Computed values

Crystal; Case; Functional; Remark; Result
breaking of the Ga-O bond by H3PO4(aq) in gallium silicate modeled as the cluster Ga(OH)2(H2O)-OSi(OH)3; 3 further explicit waters, etchant at 1 mol/L, a path on which the metal first binds the new group; ωB97M-V/SMD//B3LYP-D4; "this method missed its lab check; the change with temperature is unreliable; the metal has fewer neighbors than in many solids, so may react far more easily than its film; the metal may hold too few waters; ωB97M-V's barriers on metals are below measured ones; forms with a further bridge, which can be much lower, were left out"; "ΔG‡ at 80 °C (maximum rise in G from the reactants or any prior minimum) 31.2 kJ mol⁻¹; log10 of the pseudo-first-order Eyring rate constant per bond in s⁻¹ at 80 °C and 1 mol/L etchant 8.3; ΔG‡ at 160 °C (maximum rise in G from the reactants or any prior minimum) 34.7 kJ mol⁻¹; log10 of the pseudo-first-order Eyring rate constant per bond in s⁻¹ at 160 °C and 1 mol/L etchant 8.8"
pristine Ta(110); "surface Ta atom (bonded to 10 Ta, and to 2 Cl and W of the adsorbate; 0.2 Å above the adsorbate-free surface's top heavy atom) beside reacted WCl5 (split into ClW (on Ta) and 4 × Cl (on Ta)), coverage 0.81 per nm²"; r2SCAN on r2SCAN+rVV10 geometries; other products may be lower; "Bader charge on Ta in the ground state 0.57 e; net Bader charge of the core-ionized tantalum atom, core-hole charge included -0.17 e"
monoclinic HfO2; copper–lutetium defect pair (Cu_i–Lu_Hf), in its lowest form at each charge; HSE06; "the supercell may bias an open shell's anisotropy; not checked against measurements"; "lowest eigenvalue of the elastic dipole tensor in charge state +1, with the Fermi level at the VBM (positive for lattice expansion) 7.8 eV; P_2 (principal elastic dipole components ordered P_1 ≤ P_2 ≤ P_3, positive = expansive), q = +1, E_F = E_VBM 14.0 eV; highest elastic dipole principal value for the defect with charge +1, Fermi level at the top of the valence band (expansion positive) 21.4 eV"
amorphous In-Ga-Zn oxide (In:Ga:Zn = 5:1:6); 6 Ga atoms, defect-free, quenched sample 7; r2SCAN with semicore states; "such values missed their lab check; a learned potential made the glass"; overall mean magnitude of the ⁷¹Ga NMR quadrupolar coupling C_Q 13.7 MHz